DFT results

monoclinic SrW$_4$Ge (P2$_1$/m) by r²SCAN → calculated band gap 0.0 eV
tetragonal HgNiSe$_2$ (I4/mcm) by r²SCAN+rVV10 → largest atomic moment 0.67 μB, magnetisation 0.00 T, size of the spin polarisation at Fermi level 0.00 %, lead of parallel spins over the best other order -9 meV per magnetic atom
monoclinic Ru$_2$P$_2$S (P2$_1$) by r²SCAN+rVV10 → net magnetic moment 0.0 μB per atom
monoclinic YRu$_3$P$_4$ (P2$_1$/m), spin-restricted by r²SCAN+rVV10 → formation energy -0.8 eV per atom